DFT results

Formula  Functional  Total magnetic moment per atom [μB per atom]
pyrochlore In₂Pt₂O₇  r²SCAN  0.00